Computed values

A Va_{Mn}^{0} center in rhombohedral manganous oxide [R-3m] (28 atoms per supercell) was studied in DFT-r2SCAN, where its net spin moment of the cell equals 3 μB and its largest spin moment on one atom equals 4.452 μB.